Computed values

Within TASK, an undercoordinated Si site (three O neighbors, one dangling bond) to which S has been added near the boundary between SiO2 and the polar planes of 4H-SiC (depth 4.6 Å from interface 1 into amorphous SiO2, 4H-SiC Si face (0001)) (remark: one site in one model; shallow levels aren't counted; a lower structure may be missing) is found to have a thermodynamically stable charge state with EF at the 4H-SiC valence band maximum of 0.00 e and a thermodynamically stable charge state with the Fermi level at the 4H-SiC CBM of -1 e.